Simulation summary

Formula & Space group & System & Method & Remark & Shortest Cs–X distance (X in the first shell) [Å] & Maximum first-shell bond length around cesium [Å] \\
\hline
CsOsF$_6$ & R$\bar{3}$ & [1$\bar{1}$00] axis strained by +3%, remaining dimensions unchanged & HSE & doubtful: two programs disagree under PBEsol & 3.212 & 3.394 \\